RbNaO (space group P4/nmm, tetragonal) by HSE06 => calculated largest eigenvalue gap in the neighborhood of the Fermi level 3.681 eV, calculated occupied-unoccupied gap 3.681 eV
Ti<sub>2</sub>RhNiSb<sub>2</sub>(11-20) surface (space group R3m, rhombohedral), 4.2 Å film by HSE06 => magnetization M 0.17 μB/atom